Within DFT (PBEsol), AuAg$_9$InBi (space group Pm) is found to have an average of the 12 shortest interatomic distances from the Bi site of 3.003 Å.
Ni4AgCuBi2 (space group Pm) was studied in DFT (PBEsol), where its average of the 12 shortest interatomic distances from the Bi site equals 3.047 Å.